Calculated properties

Within rev-vdW-DF2//r2SCAN+rVV10, the reaction 1/2 O2(g) → O(surface) on Rh(100) surface carrying 3.5 adsorbed oxygen atoms per nm², with no termination before adsorption (surface unit cell of 1.15 nm²) (remark: r2SCAN+rVV10 missed its lab check) is found to have an average ΔE of reaction over the coverage range from zero to the present coverage of -2.20 eV and a ΔEr averaged over the coverage interval starting at 0.9 nm⁻² and ending at this coverage of -2.20 eV.

Within HSE06 at r2SCAN's lattice, a defect pair of a carbon dopant on a nitrogen site and oxygen at an interstitial site in beta-Si3N4 in P63/m (charge +2, C1 symmetry, local vibrational mode: the highest of 2, shared by the defect's O and C) is found to have a wave number within the harmonic approximation of 1266 cm^-1.

Within r2SCAN meta-GGA, β-Ga2O3 (C2/m) with 8.33% Ce occupancy of the Ga sublattice (N_Ce = 3.2×10²¹ cm⁻³) (r2SCAN cell dimensions of the dopant-free crystal, periodic neutral dopants on 6-coordinate sites with O ligands, spin-orbit effects excluded) (remark: not checked against measurements; dopant states pin the Fermi level, so the carrier count is an estimate) is found to have a VBM shift upon doping, with host-core alignment of -0.068 eV, an unfolded spectral weight of the valence band maximum of 55 %, a Ce-projected weight of the valence-band edge of 2.5 %, an Ev(minority spin) − Ev(majority spin) of 0.004 eV, a conduction-band shift ΔEc relative to the undoped crystal, aligned at the host cores of 0.288 eV and an unfolded spectral weight of the conduction band minimum of 80 %.

the gas-phase reaction SiCl4(NCMe) → SiCl4 + MeCN (NCMe: acetonitrile) was studied in ωB97M-V//PBE0-D3(BJ) (remark: not checked against measurements; a ligand is only loosely held), where its bond-breaking enthalpy at 298 K equals 7.0 kJ mol⁻¹, its Gibbs free energy change of the reaction at 298 K and 1 bar equals -24 kJ mol⁻¹, its Gibbs free energy change of the reaction at 500 K and 1 bar equals -50 kJ mol⁻¹ and its Gibbs free energy change of the reaction at 700 K and 1 bar equals -76 kJ mol⁻¹.

Mg3Pd in P63cm (structure optimized with r2SCAN) was studied in r2SCAN + Boltzmann transport with a constant mean free path (remark: not checked against measurements), where its three-axis average of the transverse orbital MR at a field-mean free path product of 100 T nm equals 11 %, its three-axis average of the transverse orbital MR at a field-mean free path product of 1000 T nm equals 160 %, its orbital Δρ/ρ (B ∥ I, three-axis average, Bℓ = 100 T nm) equals 5.4 % and its orbital Δρ/ρ (B ∥ I, three-axis average, Bℓ = 1000 T nm) equals 50 %.

an adlayer of atomic Ru on Ru/Si-terminated CsCl-type RuSi(110) (0.97 nm² surface supercell) was studied in rev-vdW-DF2 (remark: lies above a mixture of thinner and denser layers in rev-vdW-DF2; the program warned about an electronic state), where its work function Φ at 8.2 nm⁻² equals 4.66 eV, its average net Bader charge on each adsorbate at 8.2 nm^-2 equals -0.25 e, its work function Φ at 14.4 nm⁻² equals 5.28 eV and its average net Bader charge on each adsorbate at 14.4 nm^-2 equals -0.19 e.

An O atom (bonded to 1 H at 0.99 Å and 2 Si at 1.74 to 1.88 Å; bonded to the added H; 1.1 Å into the amorphous SiO2 from the interface) at interstitial H (charge +1; 1.3 Å into the amorphous SiO2 from the interface) in a stack of SiO2 on Si0.75Ge0.25(110) strained to Si was studied in r2SCAN ΔSCF on HSE06 geometries (remark: atoms' shifts narrowly missed their lab check; one small model of the interface), where its ΔBE(O 1s) vs. the interior mean of defect-free amorphous SiO2 equals 2.00 eV.

An O atom (bonded to 3 In and 1 Zn at 2.09 to 2.35 Å) in InGaZnO4 (amorphous, quench rate = 270 K/ps) (sample 5, generated by quenching, no defect introduced) was studied in HSE06 on r2SCAN geometries (remark: such values missed their lab check; a learned potential made the glass), where its ¹⁷O C_Q equals -3.84 MHz.

wurtzite Al0.75Sc0.25N doped with Mg on 18.8% of cation sites and charge-compensated by vacancies on 6.25% of the N sites (stress-free, Al27Sc12Mg9N45 SQS supercell, one configuration) was studied in r2SCAN+rVV10 (remark: this method missed its lab check), where its ε∞ perpendicular to c equals 4.99 and its ε∞ (E ∥ c) equals 5.50.

Within scalar-relativistic CCSD(T), a two-atom system of uncharged Y and Sn in free space (lowest state found, E(AB) − E(A) − E(B)) (remark: not checked against measurements) is found to have an interatomic potential energy U(r) at r = 0.9 Å of 363.6 eV, an interatomic potential energy U(r) at r = 1 Å of 234.4 eV, an interatomic potential energy U(r) at r = 1.1 Å of 156.3 eV, an interatomic potential energy U(r) at r = 1.2 Å of 106.3 eV, an interatomic potential energy U(r) at r = 1.3 Å of 72.97 eV and an interatomic potential energy U(r) at r = 1.4 Å of 50.13 eV.

Within LAK, Mo(110)/m-HfO2(010)/Mo(110) stack with an interstitial O (N = 9.4×10¹³ cm⁻², 1.4 Å from the electrode's outermost plane at interface 2) (remark: one site in one model; only its sign was checked against measurements) is found to have an electron Schottky barrier shift (positive if the effective work function rises) of 0.10 eV.

the AlCl3⁻ + AsH3 channel of dissociative attachment to AlCl3(AsH3) in the gas phase was studied in ωB97M-V//ωB97X-D3(BJ) (remark: not checked against measurements), where its Eth (thermochemical, 0 K) equals -0.64 eV.

Within PBEsol ΔSCF on r2SCAN+rVV10 geometries, a surface Ni atom (bonded to 4 Si, and to N of the adsorbate; 0.2 Å above the adsorbate-free surface's top heavy atom) beside intact adsorbed NF3 on pristine (010) facet of Pnma NiSi (smallest lattice constant b) (θ = 0.89 nm⁻²) (remark: its lab check passed, but had no case like this; the thin slab distorts; the surface is metastable, as it has a lower form; at best metastable, as a reacted form is lower) is found to have a ΔBE(Ni 2p3/2) vs. the substrate peak of -0.66 eV.

The reaction O-SiMe3* + SiH2(NEt2)2 → O-SiH2(NEt2)* + SiMe3(NEt2) (inhibitor's displacement; following O-H* + SiMe3(NMe2) → O-SiMe3* + HNMe2; the grafted Si is bonded to one O of the surface) on OH-terminated α-cristobalite SiO2(101), 4.9 single SiOH/nm² (surface cell area 1.63 nm²) was studied in rev-vdW-DF2//r2SCAN+rVV10 (remark: not checked against measurements; a higher saddle may lie on the way), where its ΔE‡ (from the adsorbed state) equals 2.33 eV, its ΔETS with reactants at infinite separation as reference equals 1.41 eV, its energy barrier of the reverse surface reaction, from adsorbed products equals 1.97 eV and its overall reaction barrier, maximum energy rise from any state to a subsequent state, including product desorption equals 2.33 eV.

Within transition-state theory on r2SCAN+rVV10, the reaction [C4H12NSi]* + Hf(NMe2)4 → NMe2* + [C4H12NSi]Hf(NMe2)3* (Hf(NMe2)4 = tetrakis(dimethylamido)hafnium) at a full inhibitor layer of bis(dimethylamino)dimethylsilane (bound by SiMe2(NMe2)2 → SiC4H12N* + C2H6N*; 1.3 per nm²) on bare TiSi2(001) in the C54 phase (in-plane cell area 1.57 nm², pressure of the gas 10 Pa) (remark: not checked against measurements; from a constrained structure, not a true saddle; other bonds change too; the final products' energy is unknown; the slab has a lower form; with estimated vibrations) is found to have a log10 of the net turnover frequency in s⁻¹ at 150 °C, neglecting competing reactions of -42.0, a log10 of the net turnover frequency in s⁻¹ at 250 °C, neglecting competing reactions of -35.3 and a log10 of the net turnover frequency in s⁻¹ at 350 °C, neglecting competing reactions of -30.8.

Within HSE06 hybrid DFT, a copper dopant on a titanium site in antiferrodistortive SrTiO3 (charge -2, spin 1/2, about C1 symmetry, nucleus: Cu with 6 O at 1.98 to 2.11 Å, part of the defect and with the most spin) (remark: transition-metal guests' couplings missed their lab check; much of the isotropic part may be the PAW potential's error; some of the distortion may be the host's own; the orbital term is left out, and may be large) is found to have an isotropic hyperfine coupling constant a_iso for ⁶³Cu of -226 MHz.

Within r2SCAN with HSE06 band edges, an arsenic dopant on a dysprosium site in C-type Dy2O3 (site 8a, first coordination shell 6 × O, average site–O distance 2.28 Å) (remark: the host's gap may be too narrow; 4f levels left out) is found to have a (2+/0) thermodynamic transition level above the valence band edge of 2.46 eV, a (2+/0) thermodynamic transition level below the conduction band edge of 2.99 eV, a (0/2-) thermodynamic transition level above the valence band edge of 4.37 eV and a (0/2-) thermodynamic transition level below the conduction band edge of 1.08 eV.

A carbon dopant on an indium site in InAs (net charge +1 per defect, number density 1 x 10^20/cm^3, scattering by free charge carriers excluded) was studied in PBEsol (partly with r2SCAN force constants) + T-matrix and Boltzmann transport (remark: the same calculation in r2SCAN missed its lab check on dopants that give free carriers; the defect's scattering is probably a little low; from a small supercell, whose images affect the defect strongly; the host's gap nearly or wholly closes in this functional), where its lattice thermal conductivity at room temperature with defect scattering from force-constant changes only equals 13.7 W/mK.

A cobalt dopant on a gallium site in beta-Ga2O3 (-1 charge state, spin-3/2, at the Ga site with 6 O neighbors at an average distance of 2.00 Å, near-Cs symmetry) was studied in PBEsol on HSE06 geometries, where its summed spin population Σρ(Co) equals 2.62 electrons, its summed spin population Σρ(Ga) equals -0.01 electrons and its summed spin population Σρ(O) equals 0.39 electrons.

the polar Pca2₁ phase of ZrO2 with 3.12 cat.% Ca and compensating vacancies on 1.56% of O sites (film constrained in plane to the (111) net of the polar phase, biaxially strained by 0%, own lowest-energy orientation, alloy modeled by one Zr31CaO63 SQS) was studied in HSE06 on r2SCAN+rVV10 geometries (remark: not checked against measurements), where its energy of the highest filled state with respect to the polar Pca2_1 film's, with the anions as the alignment reference equals 0.00 eV and its lowest unoccupied level relative to that of the polar Pca21 film, aligned at the anions equals 0.00 eV.

A Si dangling bond (backed by three Si, a centre of the Pb family) near the interface of (110) silicon with a SiO2 overlayer (0.9 Å into the Si from interface 1, total charge 0, reaction: Si• + HCl → Si-Cl + H) was studied in HSE06 hybrid DFT (remark: one path at one site in one model; the released atom ends up bonded, not free; not checked against measurements), where its forward activation energy equals 0.27 eV, its barrier height for the reverse reaction equals 1.23 eV and its ΔE_rxn equals -0.97 eV.

The reaction [C5H7O2]* + HfCl4 → Cl* + [C5H7O2]HfCl3* at a full inhibitor layer of acetylacetone (enol) (bound by Hacac + OH* → C5H7O2* + H2O; 3.6 per nm²) on amorphous Al2O3 with 7.2×10¹⁴ OH/cm² (in-plane cell area 1.11 nm², pressure of the gas 10 Pa) was studied in transition-state theory on ωB97M-V//r2SCAN+rVV10 (remark: not checked against measurements; an unconfirmed saddle; one patch of a glass that a learned potential made; the slab has a lower form; with estimated vibrations), where its Arrhenius activation energy referenced to the adsorbed state at 250 °C equals 1.32 eV, its log k (base 10, k in s⁻¹) for the surface reaction from the adsorbed state at 250 °C equals 0.4 and its log10 of the probability of reaction per gas-surface collision at 250 °C equals -0.8.

Interstitial Mn in MgO in Fm-3m (in the growth that favours it most, with chemical potentials relative to the elements of 0 eV for Mn) was studied in r2SCAN with HSE06 band edges (remark: a lower state may be missing; not checked against measurements), where its defect formation energy at the valence band maximum (q = +2) equals 1.70 eV, its defect formation energy at the valence band maximum (q = +1) equals 4.88 eV, its defect formation energy at the valence band maximum (q = 0) equals 10.46 eV, its defect formation energy at the valence band maximum (q = -1) equals 17.86 eV and its defect formation energy with EF halfway between the VBM and CBM equals 8.15 eV.

the O-site N dopant in amorphous InGaZnO (In/Ga/Zn = 10/1/1) (average over sites) was studied in HSE06 (relaxed in HSE06) (remark: a learned potential made the glass; not checked against measurements, and a related check on crystals missed; the sites that gave a value needn't be typical), where its reaction energy Er for occupying the vacant O site from ½N2 (charge state going from 0 to -1, electron chemical potential at the CBM, negative if downhill) equals 0.96 eV.

Within r2SCAN-D4//ωB97X-D3(BJ), Ir(acac)(CO)2 + Si2H6 → Ir(SiH3)2(acac)(CO)2 (oxidative addition, gas phase) (acac: acetylacetonate) (remark: the same calculation in ωB97M-V missed its lab check on activation energies) is found to have an enthalpy of activation at 298 K (singlet pathway, from separated reactants) of 69.9 kJ mol⁻¹.

Within DFT (PBEsol), In-doped wurtzite GaN with In on 33.3% of cation sites ((0001) film, 0% biaxial strain, Ga32In16N48 SQS cell, homogeneous polarization switching via the h-BN-like structure) (remark: the same calculation in r2SCAN+rVV10 missed its lab check; real films switch at far lower fields) is found to have an intrinsic coercive field from the maximum slope of the switching path, forward of 39.2 MV/cm and a backward intrinsic coercive field (maximum-slope estimate from the switching path) of 39.9 MV/cm.

the gas-phase dissociative electron attachment e⁻ + Ti(NH2)4 → Ti(NH2)3 + NH2⁻ was studied in CCSD(T)//ωB97X-D3(BJ) (remark: not checked against measurements), where its Eth (thermochemical, 0 K) equals 3.07 eV.

Within HSE06 hybrid DFT, CaCdPb in P-62m (structure optimized with r2SCAN) is found to have an average Fermi velocity of 5.47 ×10⁵ m/s.

gaseous Ru(OMe)2 (name: dimethoxoruthenium) was studied in PBE0-D3(BJ)//ωB97X-D3(BJ), where its relative electronic energy of the triplet (quintet = 0) equals 0.47 eV.

Within scalar-relativistic r2SCAN, a two-atom system of uncharged P and Te in free space (phosphorus projectile, tellurium target at rest, energies in the laboratory system, classical scattering by the repulsive branch of the lowest state identified) (remark: not checked against measurements) is found to have a Sn(E = 124 eV) of 170 eV Å², a Sn(E = 373 eV) of 298 eV Å², a Sn(E = 1243 eV) of 510 eV Å² and a Sn(E = 3728 eV) of 729 eV Å².

Within r2SCAN+rVV10, Ru_6 on single-layer WS2 (no reaction with the surface) (remark: this method missed its lab check; its magnetic state differs between methods; the flat form isn't level) is found to have an energy of the heaped or upright form less the flat-lying form of -2.24 eV.

Within PBEsol on r2SCAN geometries, gold diffusion via vacancies in MoSi2 in I4/mmm (Mo-site substitutional–vacancy pair, vacancy also on the Mo site) (remark: the same calculation in r2SCAN missed its lab check; may not be converged with the cell's size; an upper bound) is found to have a Q at fixed vacancy concentration of 5.83 eV.